Ba4BiAsO (space group I4mm)
functional: r2SCAN+rVV10
bulk modulus: 37 GPa

V12ZnSn3 (space group Pmmm)
functional: r2SCAN
bulk modulus: 119 GPa

Ga2STe2 (space group Cc, #9)
functional: r2SCAN+rVV10
bulk modulus: 30 GPa

GeO28S8Sr2 (space group P21/c, #14)
functional: r2SCAN
bulk modulus: 24 GPa

Au2GdSi2 (space group I4/mmm, #139)
functional: r2SCAN
bulk modulus: 125 GPa

Sc5SiSn3 (space group P63/mcm, #193)
functional: r2SCAN
bulk modulus: 77 GPa

CoIr8 (space group I4/mmm, #139)
functional: r2SCAN
bulk modulus: 350 GPa

ScGa7N8 (space group Cm)
functional: r2SCAN
bulk modulus: 187 GPa